When magnesium cadmium zinc sulfide (MgCd₃Zn₂S₆) (P31m) is calculated with vdW-DF-cx, the electron effective mass is 0.16 m_e.
We ran hybrid DFT (HSE06) on beryllium silver tin sulfide (BeAg₂SnS₄) (I4̄2m) and found that its electron effective mass is 0.23 m_e.
When calcium platinum oxide (Ca₂PtO₄) (Pbam) is calculated with r²SCAN+rVV10, the electron effective mass is 1.00 m_e.
When Mg₆S₄TeSe (P1) is calculated with DFT (LDA), the electron effective mass is 0.22 m_e.
We ran EV93 on a sheet of orthorhombic SiP2 (Pnma) (2 layers) and found that its electron effective mass is 0.26 m_e.
When hafnium platinum sulfide (HfPt₂S₆) (R3̄) is calculated with vdW-DF3-opt1, the electron effective mass is 1.02 m_e.
We ran HSEsol on an ultrathin sheet of SrH₂S₂ (P3̄m1) (1 ML) and found that its electron effective mass is 0.52 m_e.
We ran MS1 on francium cesium copper bromide (Fr₂Cs₂CuBr₃) (Cmmm) and found that its electron effective mass is 0.59 m_e.
When K₂Al₂As₂O (P1̄) is calculated with DFT (r2SCAN), the electron effective mass is 0.33 m_e.
We ran r²SCAN+D3(BJ) on an ultrathin sheet of HfZrS₂Se₂ (Cm) (3 ML) (remark: doubtful) and found that its electron effective mass is 0.50 m_e.
We ran hybrid DFT (HSE06) on InAl₂NP₂ (I4̄m2) and found that its electron effective mass is 0.14 m_e.
When BSi₂As (I4̄2d) is calculated with DFT (r2SCAN) (remark: doubtful: the gap is so narrow that the bands may be inverted), the electron effective mass is 0.29 m_e.